In the lab, SnS2 (P-3m1) shows an ionisation energy of 6.44 eV (single crystal, 300 K, slight surface contamination, possible band bending, XPS). PBE+D3(BJ) gives a sheet of 4H-SnS2 (space group P63mc) (2 layers) an ionization energy of 6.72 eV.
PBE+D3 predicts that a (1 0 0)-oriented As3 B2 Ga1 surface (space group Imm2, orthorhombic) (film 5.4 angstroms in thickness) has an ionization energy of 5.31 eV.
r2SCAN predicts that the (010) surface of SrSnS3 (space group Pnma) (7.7 Å film) has an ionization energy of 5.84 eV.
PBE+rVV10L gives a 2D slab of PbSeO<sub>3</sub> (lead selenite) (space group P2<sub>1</sub>/m, monoclinic) (1-layer-thick film) an ionization energy of 5.97 eV.
HSE06@PBE gives a sheet of In3Al2GaSe6 (remark: doubtful) an ionization energy of 6.63 eV.
r²SCAN+D4 gives a sheet of Bi2Sb4Se6Te3 (space group C2/m) (2 layers) an ionization energy of 5.35 eV.
WC gives a (11-20)-oriented B1 In1 P1 Sb1 surface (space group P3m1, trigonal) (film 5.8 angstroms in thickness) an ionization energy of 4.81 eV.
HSE06@PBE gives the (001) surface of rutile GeO2 (space group P42/mnm) (4.3 Å film) an ionization energy of 8.25 eV.
r²SCAN+rVV10 predicts that a 2D slab of Cr1 P2 Se8 V1 (space group C2, monoclinic) (2 monolayers) has an ionization energy of 5.42 eV.
PBEsol gives a (1 0 0)-oriented Ga1 In4 Sb5 surface (space group Imm2, orthorhombic) (film 9.1 angstroms in thickness) an ionization energy of 4.57 eV.
vdW-DF-cx gives a 2D slab of Mo2 Se1 Te3 (space group Pmn2<sub>1</sub>, orthorhombic) (2 monolayers) (remark: doubtful) an ionization energy of 4.74 eV.
PBE gives a (1 1 0)-oriented Bi2 Cd1 Si1 surface (space group I-42d, tetragonal) (film 4.6 angstroms in thickness) an ionization energy of 4.37 eV.
PBE gives a (111) slab of Cs<sub>2</sub>GeCl<sub>6</sub> (cesium hexachlorogermanate) (thickness ~11 Å, Ag replacing the outermost Cs atoms) an ionization energy of 7.28 eV.
In experiments on Bi2Te3 (R-3m), the ionisation energy is 5.3 eV (photoemission threshold). HSE06@PBE gives a 2D slab of Bi<sub>2</sub>Te<sub>3</sub> (bismuth telluride) (space group R-3m, rhombohedral) (1-layer-thick film) an ionization energy of 5.60 eV.
SCAN gives the (0 1 0) facet of InI (indium(I) iodide) (space group Cmcm, orthorhombic) (film 12.4 angstroms in thickness) an ionization energy of 4.99 eV.
HSE06 predicts that the (010) surface of SnGeSi (space group Cm) (8.4 Å film, hydrogen-capped) has an ionization energy of 5.02 eV.
LDA predicts that a (0001) slab of Si<sub>3</sub>N<sub>4</sub> (silicon nitride) (≈7-Å-thick layer) has an ionization energy of 5.99 eV.
LDA gives a 2D slab of BAs (boron arsenide) (space group Fmm2, orthorhombic) (4 monolayers) an ionization energy of 4.78 eV.
HSE06@PBE gives a (1 0 0)-oriented Al1 As5 Ga4 surface (space group Imm2, orthorhombic) (film 8.1 angstroms in thickness) an ionization energy of 5.42 eV.
rVV10 gives a 2D slab of Cl2 P2 Ti1 Zr1 (space group Pm, monoclinic) (2 monolayers) (remark: doubtful) an ionization energy of 6.51 eV.
r2SCAN predicts that a (0001)-oriented alpha-alumina surface (space group R-3c, rhombohedral) (film 4.4 angstroms in thickness) has an ionization energy of 5.84 eV.
r²SCAN+D3(BJ) predicts that a sheet of BiSb3Se3Te3 (space group Pm) (3 layers) (remark: doubtful) has an ionization energy of 4.41 eV.
vdW-DF predicts that a (0 1 0)-oriented Al2 Cd1 Sb4 Sn1 surface (space group Cm, monoclinic) (film 11.2 angstroms in thickness) has an ionization energy of 4.63 eV.
r²SCAN+D4 predicts that a (1 1 0)-oriented 3C-silicon carbide surface (space group F-43m, cubic) (H-passivated thin film, t = 15.4 Å) has an ionization energy of 5.28 eV.
PBEsol+D3(BJ) gives a (11-20)-oriented 2H-aluminum phosphide surface (film 5.8 angstroms in thickness) an ionization energy of 5.61 eV.
r2SCAN gives the (100) surface of CuBiOTe (space group P4/nmm) (4.0 Å film) an ionization energy of 3.71 eV.
PBE+D3(BJ) predicts that a (11-20)-oriented Al2 As1 P1 surface (space group R3m, rhombohedral) (film 9.9 angstroms in thickness) has an ionization energy of 5.48 eV.
r2SCAN gives a (1 1 0)-oriented As1 Li1 Se2 surface (space group C2/m, monoclinic) (film 16.3 angstroms in thickness) an ionization energy of 5.14 eV.
LAK predicts that a 2D slab of Sb2 Sn1 Te4 (space group R-3m, rhombohedral) (2 monolayers) has an ionization energy of 4.64 eV.
PBEsol predicts that a (1 0 0)-oriented Pb4 S1 Se2 Te1 surface (space group C2/m, monoclinic) (film 14.2 angstroms in thickness) has an ionization energy of 5.31 eV.
r2SCAN gives a (11-20)-oriented La1 O2 Rb1 surface (space group R-3m, rhombohedral) (film 7.5 angstroms in thickness) an ionization energy of 3.32 eV.
PBEsol gives a (1 1 0)-oriented As1 S2 Sb2 surface (space group C2/m, monoclinic) (film 11.0 angstroms in thickness) an ionization energy of 5.06 eV.